With r²SCAN, we obtain for Ca8Mn15BeP16 [P3m1] a density ρ of 3.55 g cm⁻³ and an atomisation energy per atom of 4.05 eV atom⁻¹.
With r²SCAN, we obtain for NaNb₆Ge₆Sb₆ [P4/nmm, no. 129] a magnetic moment of 0.00 Bohr magnetons per atom.
With r²SCAN, we obtain for SrCe₂O₂ [I4/mmm, no. 139] a ΔEf of -2.37 eV atom⁻¹.
Calculations on Ba₂Ta₇O₉S [I4mm, no. 107] with r²SCAN yield a magnetic moment of 0.00 Bohr magnetons per atom.
Calculations on the (011) surface of CaAg5Al7 [Imm2] with r²SCAN yield a γ_surf of 1.07 J m⁻².
With r²SCAN, we obtain for the (021) facet of Ba₃Pt₇Au₈ [Cmmm, no. 65] a γ_surf of 1.13 J m⁻².
With r²SCAN+rVV10, we obtain for In₄SnSe₄ [I4̄, no. 82] a density ρ of 5.33 g cm⁻³, an energy above the lowest-energy combination of other phases of 74 meV per atom and an atomisation energy per atom of 3.29 eV atom⁻¹.
With r²SCAN, we obtain for EuHf₃N₅ [Cmcm, no. 63] (remark: the magnetic order is undecided) a maximum atomic magnetic moment μ_max of 6.10 μ_B, a μ0M of 0.61 T, a Fermi-level spin polarization magnitude of 99 % and an energy gain of the FM state over the most stable alternative spin configuration of 3 meV per magnetic atom.
With r²SCAN+rVV10, we obtain for ZnAl₂GeSb₄ [I4̄2m, no. 121] a ΔEf of -0.12 eV atom⁻¹.
Calculations on the (21-1) surface of Li3MgTaO5 [P-1] with PBEsol yield a γ_surf of 1.01 J m⁻².
With r²SCAN+rVV10, we obtain for a neutral vacant antimony site in OsPt₂Sb₂As₂Te₂ [P2₁, no. 4] a net magnetic moment of the vacancy supercell relative to the pristine supercell of 0.00 μ_B.
Calculations on LaNiGe [I41md] with r²SCAN yield a density ρ of 7.08 g cm⁻³, an energy above the lowest-energy combination of other phases of -28 meV per atom, an atomisation energy per atom of 4.92 eV atom⁻¹ and a total density of states (TDOS) at EF of 0.75 per eV per atom.